First-principles data

| Formula | Space group | System | Functional | Remark | Result |
|---|---|---|---|---|---|
| LaMoO4 | C2/c | (010) surface, ending in 2 O over La | r2SCAN+U | - | surface energy 0.74 J/m2 |
| YPtZn | Pnma | (001) slab, terminated by Y over Pt | r²SCAN | - | work function 2.98 eV |
| Ag2BeSnS4 | I-4 | F on S's site | r2SCAN with HSE06 band edges | - | unpaired electrons (charge +1) 0.00; unpaired electrons (charge 0) 1; unpaired electrons (charge -1) 0.00 |
| YRhIr | Imma | (101) slab, terminated by a half-occupied layer of Ir over Y | r²SCAN | - | outer atoms move out from slab middle (Ir) -0.09 Å |
| C6H6N4O3Pb | P-1 | Va_C, 2i site, fractional coordinates 0.16, 0.91, 0.64, in equilibrium with the competing phases the host would decompose into | r2SCAN+rVV10 with HSE06 band edges | Its formation energy is below zero at every Fermi level, so either the crystal takes up this defect in bulk, or a competing phase that would limit it isn't listed | formation energy with Fermi level in mid gap -0.25 eV |
| ZnSn0.125Ge0.875As2 | I-42d | random-alloy phase | HSE | - | theoretical band gap with spin-orbit coupling 0.95 eV; theoretical gap bowing 0.45 eV |
| Y2Br2Cl | C2/m | - | r2SCAN+rVV10 | - | volume 27.6 Å³/atom |
| ordered Sb2Se1.5S1.5 | Pmc21 | S_Se, 2a site at (0, 0.38, 0.53) | r2SCAN+rVV10 with HSE06 band edges | further charges may be stable | transition level above valence band (0/-2) 1.32 eV; transition level below conduction band (0/-2) 0.17 eV |
| monoclinic HfO2 | P21/c | Mg_Hf–La_Hf center | HSE | the host may rearrange around La_Hf–Mg_Hf(0) | net spin moment (charge 0) 1 μB |
| LaCuS2 | P21/c | (001) slab, terminated by a half-occupied layer of S over Cu | r²SCAN | - | tensile surface stress averaged over directions -0.1 N/m |
| Cd3Te2Se | Cc | Se on Cd's site, site 4a at 0.0 0.24 0.52, in the growth that favours it most | r2SCAN+rVV10 with HSE06 band edges | further charges may be stable | formation energy with Fermi level at valence band top (charge +2) 1.65 eV; formation energy with Fermi level at valence band top (charge +1) 1.68 eV; formation energy with Fermi level at valence band top (charge 0) 1.93 eV; formation energy with Fermi level at valence band top (charge -1) 3.23 eV; formation energy with Fermi level at valence band top (charge -2) 4.44 eV |
| BiMg2MnO6 | R3 | (2-1-13) slab, terminated by Mg over O, from the bulk band edges | r²SCAN | - | electron affinity 5.65 eV |
| La2O3 | - | Sn migration by the vacancy mechanism, hexagonal, on La's site, paired with a vacancy of La, charge -2 | RPA+ on r2SCAN's orbitals | this method missed its lab check | migration barrier (within the (0 0 1) plane) 1.86 eV |
| InSbS3 | Pnma | neutral S vacancy, site 4c at 0.31 0.25 0.21, S-rich | r2SCAN+rVV10 | - | unrelaxed formation energy 2.32 eV; change of net moment 0.0 μB |
| ordered Mg0.75Hg0.25S | Pmn21 | Al_Mg, at (0, 0.17, 0) on Wyckoff site 2a, growth optimized to form this defect | r2SCAN with HSE06 band edges | further charges may be stable | formation energy with Fermi level in mid gap -0.26 eV |
| La2Rh3Sn5 | Ibam | dilute Mo solute | r²SCAN | it replaces Rh; with a chemical potential of -0.9 eV for the replaced atom | heat of solution from its element 1.16 eV |